* Si–Si bond-breaking reaction of NH4⁺/F⁻ with Si(OH)3-SiH3, a cluster model for silicon, in water, associative route in 1 M pre-associated etchant with 3 extra explicit solvent waters, an alternative to the lowest-lying route located: ωB97M-V/C-PCM//B3LYP-D4 (remark: this method missed its lab check) ΔG‡(25 °C, largest rise from reactants or any earlier minimum) 52.0 kJ mol⁻¹
* aqueous-phase silicon–oxygen bond scission by HF with H3O⁺ participation in silicon oxynitride modeled as the Si(NH2)2(OH)-OSiH3 cluster, associative route in 1 M pre-associated etchant with 3 extra explicit solvent waters: LC-ωPBE-D3(BJ)/SMD//B3LYP-D4 (remark: this method missed its lab check; probably overstates the barrier, as another protonated group would leave first) ΔG‡(25 °C, largest rise from reactants or any earlier minimum) 41.6 kJ mol⁻¹, lg(k/s⁻¹) per bond from Eyring theory at 25 °C and c(preassociated etchant) = 1 mol/L 5.5